Computed values

Ti3Sn [Pm-3m], -2.4% biaxial strain in the (110) plane by DFT (r2SCAN) → mean atomic volume 17.4 Å3/atom
chalcopyrite AgGaTe2, uniaxially strained by -0.5% along [110] by DFT (r2SCAN) → directionally averaged hole effective mass (harmonic mean) 0.166 m0, strain-induced change in total energy 0.131 meV per atom, axial stress under uniaxial loading (tensile positive) -0.252 GPa
ordered WReS2.5Te1.5 [P3m1] by WC (remark: doubtful: it includes the strain energy of another functional's geometry) → E_f -0.36 eV per atom
C2HBr5 [Pnma], under 1.5 GPa by PBE0-1/3+SOC → theoretical bandgap 5.45 eV